Calculated properties

With DFT (PBEsol), we obtain for Ag4S3O3 [P1] (+1% biaxial strain in the (100) plane) a strain-induced change in total energy of 0.780 meV atom⁻¹ and an average in-plane stress (tensile positive) of 0.774 GPa. Calculations on tetragonal LiBaSF [P4/nmm] with r2SCAN+D4 yield an atomic volume of 19.7 Å^3/atom. Calculations on Zr2TiAuN [P4/mmm] with MACE-MPA-0 (machine-learned potential) yield a C44 of 69.64 GPa, a Poisson's ratio (Voigt–Reuss–Hill average) of 0.306, a longitudinal wave velocity of the polycrystalline aggregate of 4.993 km s⁻¹, a transverse elastic wave velocity in the polycrystal of 2.638 km s⁻¹ and a θD from elastic constants of 344.4 K. With hybrid DFT (HSE06), we obtain for hexagonal ZrNbAlC [P-6m2] (remark: doubtful: it includes the strain energy of another functional's geometry) a relative energy E_rel (reference: P63mc structure) of 7.18 meV atom⁻¹. With hybrid DFT (HSE06), we obtain for rhombohedral TiNbC2 [R3m] a C13 of 141.4 GPa, a C33 of 665.5 GPa, a C44 of 127.6 GPa, a Poisson's ratio (Voigt–Reuss–Hill average) of 0.254, a longitudinal wave velocity of the polycrystalline aggregate of 8.931 km s⁻¹ and a transverse elastic wave velocity in the polycrystal of 5.128 km s⁻¹. With EAM (force field), we obtain for cubic PtPdCu2 [Fm-3m] a lowest ω_opt(Γ) (< 0 if imaginary) of 136.9 cm-1. Calculations on tetragonal ZrTi3Co4Si4 [I4mm] with DFT (PBEsol) yield a D(E) averaged from about 0.4 eV below to about 0.4 eV above EF of 0.740 states/eV per atom, a VRH shear modulus G of 98.68 GPa, a Hill Young's modulus EH of 250.3 GPa, a max. Γ phonon freq. (computed cell) of 445.3 cm-1, a ΔE_mix vs. P4/nmm ZrCoSi and P4/nmm TiCoSi of 17.50 meV atom⁻¹ and a Poisson's ratio (Voigt–Reuss–Hill average) of 0.269. Calculations on RuIr7 [Fm-3m] with PBEsol+DMFT yield a largest screened d-shell local moment in the paramagnetic phase of 0.119 μB, a highest instantaneous on-site magnetic moment of the d electrons of 1.572 μB and a QP mass enhancement of 1.035.